Calculated properties

Within WC, Vac_Na⁰ (10-fold site) in Na4CdAs2 (R-3m) (28-atom host supercell) (remark: doubtful) is found to have a total spin moment ms of the cell of 0.044 Bohr magnetons and a maximum atom-resolved spin moment of 0.008 Bohr magnetons.

Within r²SCAN, Vac_H⁰ in KHBr2 (P63/mmc) (32-atom host supercell) is found to have a total spin moment ms of the cell of 1 Bohr magnetons and a maximum atom-resolved spin moment of 0.421 Bohr magnetons.

A neutral Zn vacancy (site 1 of 7) in HgZn7S7Te (Pm) (32-atom cell) was studied in PBEsol (remark: doubtful: the moment doesn't fit the electron count, so bands are partly filled on this k-mesh), where its total spin moment ms of the cell equals 0.720 Bohr magnetons and its maximum atom-resolved spin moment equals 0.129 Bohr magnetons.

Within r²SCAN, a neutral Rb interstitial in Rb2MnI6 (Fm-3m) (36-atom cell) is found to have a total spin moment ms of the cell of 13 Bohr magnetons and a maximum atom-resolved spin moment of 3.850 Bohr magnetons.

Within WC, Ga_Sn in SrSnF6 (Fm-3m) (1 in every 4 substituted) is found to have a total spin moment ms of the cell of 1 Bohr magnetons and a maximum atom-resolved spin moment of 0.161 Bohr magnetons.

Within r²SCAN, Ba_K in FrKCl2 (R-3m) (1 in every 7 substituted) (remark: doubtful: the moment doesn't fit the electron count, so bands are partly filled on this k-mesh) is found to have a total spin moment ms of the cell of 0.750 Bohr magnetons and a maximum atom-resolved spin moment of 0.120 Bohr magnetons.

Within r2SCAN+D3(BJ), Sb_Se (next to 1 Cu and 1 Nb) in KCu2NbSe4 (Pm) (1 in every 16 substituted) is found to have a total spin moment ms of the cell of 1 Bohr magnetons and a maximum atom-resolved spin moment of 0.244 Bohr magnetons.

Within EV93, Vac_Mg⁰ (site 1 of 2) in Mg2Cd4ZnSe7 (R3m) (42-atom host supercell) (remark: doubtful: the moment doesn't fit the electron count, so bands are partly filled on this k-mesh) is found to have a total spin moment ms of the cell of 1.812 Bohr magnetons and a maximum atom-resolved spin moment of 0.254 Bohr magnetons.

Within PBEsol+U, Co_Cu (site 2 of 2) in Cu2NiSnO4 (P2/m) (with 25% cobalt) is found to have a total spin moment ms of the cell of 6 Bohr magnetons and a maximum atom-resolved spin moment of 2.096 Bohr magnetons.

Within r2SCAN+D3(BJ), Sn substituting for Ga in Ga2Se5 (I4/m) (1 in 8) is found to have a total spin moment ms of the cell of 0.999 Bohr magnetons and a maximum atom-resolved spin moment of 0.148 Bohr magnetons.

Within r²SCAN, Vac_As⁰ (site 4 of 4) in Al3As2Sb (Pm) (48-atom host supercell) is found to have a total spin moment ms of the cell of 1 Bohr magnetons and a maximum atom-resolved spin moment of 0.135 Bohr magnetons.

Within r²SCAN, P_O (site 4 of 4) in ordered CuIn0.5Ga0.5O2 (Imm2) (1 in every 16 substituted) (remark: doubtful: the run may have ended in a false, metastable or unconverged electronic or spin state) is found to have a total spin moment ms of the cell of 0.125 Bohr magnetons and a maximum atom-resolved spin moment of 0.023 Bohr magnetons.

Vac_Y⁰ in YInSe3 (R3c) (30-atom host supercell) was studied in PBEsol, where its total spin moment ms of the cell equals 1 Bohr magnetons and its maximum atom-resolved spin moment equals 0.184 Bohr magnetons.

Within GAM, Sr_Na in NaTl2MnCl6 (I4/m) (1 in every 5 substituted) is found to have a total spin moment ms of the cell of 21 Bohr magnetons and a maximum atom-resolved spin moment of 4.076 Bohr magnetons.

Within r2SCAN+D3(BJ), As_S (site 4 of 5) in ordered ZrSnS2.5Se1.5 (P3m1) (1 in every 20 substituted) is found to have a total spin moment ms of the cell of 1 Bohr magnetons and a maximum atom-resolved spin moment of 0.385 Bohr magnetons.

Co_V in vanadium(II) selenide (Cmcm) (1 in every 16 substituted) was studied in LDA (remark: doubtful), where its total spin moment ms of the cell equals 0.116 Bohr magnetons and its maximum atom-resolved spin moment equals 2.100 Bohr magnetons.

Bi substituting for S (site 2 of 4) in SrB2S4 (Cc) (1 in 24) was studied in LDA, where its total spin moment ms of the cell equals 1 Bohr magnetons and its maximum atom-resolved spin moment equals 0.331 Bohr magnetons.

Within MS0, a neutral Sb vacancy in NaLi2Sb (Fm-3m) (32-atom cell) (remark: doubtful: the cell isn't fully relaxed) is found to have a total spin moment ms of the cell of 0.854 Bohr magnetons and a maximum atom-resolved spin moment of 0.013 Bohr magnetons.

Ir_Ta in M-gadolinium orthotantalate (1 in every 4 substituted) was studied in PBEsol+SOC (remark: doubtful), where its total spin moment ms of the cell equals 26.66 Bohr magnetons, its maximum atom-resolved spin moment equals 6.735 Bohr magnetons and its maximum absolute local orbital moment equals 0.160 Bohr magnetons.

Within SCAN+rVV10, Cu_Zn in ordered Mg0.25Hg0.25Zn0.5Se (I-42m) (1 in every 8 substituted) (remark: doubtful) is found to have a total spin moment ms of the cell of 0.390 Bohr magnetons and a maximum atom-resolved spin moment of 0.141 Bohr magnetons.

Within PBEsol, Cu_Ge in a sheet of germanium(II) sulfide (1 in every 16 substituted) is found to have a total spin moment ms of the cell of 1 Bohr magnetons and a maximum atom-resolved spin moment of 0.198 Bohr magnetons.

Si_As (site 2 of 3) in ordered AlP0.25As0.75 (P3m1) (1 in every 12 substituted) was studied in r2SCAN0 (remark: doubtful), where its total spin moment ms of the cell equals 0.000 Bohr magnetons and its maximum atom-resolved spin moment equals 0.000 Bohr magnetons.

Within r2SCAN+rVV10, Vac_Mg⁰ in MgMnO2 (C2/m) (32-atom host supercell) is found to have a total spin moment ms of the cell of 2 Bohr magnetons and a maximum atom-resolved spin moment of 4.334 Bohr magnetons.

Within LDA (VWN), Si_Ga (site 3 of 8) in ordered GaSe0.625S0.375 (P3m1) (with 12.5% silicon) (remark: doubtful) is found to have a total spin moment ms of the cell of 0.000 Bohr magnetons and a maximum atom-resolved spin moment of 0.000 Bohr magnetons.